Computed values

YAl3C3 [P63/mmc] | the learned potential PET-MAD | height above the crystal of the lowest other structure found, in a learned potential at its own relaxed structures 235 meV per atom